Calculated properties

triclinic C₂₆H₂₆O₂N₁₀S₁₄ (space group P-1, triclinic)
functional: HSE06+D3
volume: 13 Å³ per atom

monoclinic Cr₂NiIn (space group C2/m, monoclinic)
functional: r2SCAN
volume: 15 Å³ per atom

full-Heusler Sr₂AuBi
functional: r2SCAN+rVV10
volume: 31 Å³ per atom

In2SeS (space group P3m1)
functional: optB86b-vdW
volume: 32 Å³ per atom

monoclinic Fe₂Ti₂O₇ (space group Cm, monoclinic)
functional: r2SCAN+U
volume: 14 Å³ per atom

rhombohedral Cs₇Pb₇O₉(BO₃) (space group R3, rhombohedral)
functional: r2SCAN+rVV10
volume: 26 Å³ per atom

Fe3RhO6 (space group Ia-3)
functional: r2SCAN+U
volume: 11 Å³ per atom

trigonal FeTi(BO₃)₂ (space group P-31c, trigonal)
functional: r2SCAN+U
volume: 9 Å³ per atom

AuGa3O6 (space group P2/m)
functional: r2SCAN+rVV10
volume: 12 Å³ per atom

Cu2HgBeO5 (space group P2)
functional: r2SCAN+rVV10
volume: 10 Å³ per atom

triclinic In₃AsS₆ (space group P-1, triclinic)
functional: r2SCAN+rVV10
volume: 22 Å³ per atom

Sb2Po2S (space group R-3m)
functional: r2SCAN+rVV10
volume: 31 Å³ per atom